First-principles data

| Crystal | Symmetry | Theory | Other spins edge below the valence band top [eV] | Other spins edge above the conduction band bottom [eV] |
|---|---|---|---|---|
| Eu2GeSe4 | P2_1/m, #11 | r²SCAN+rVV10 | 1.52 | 0.04 |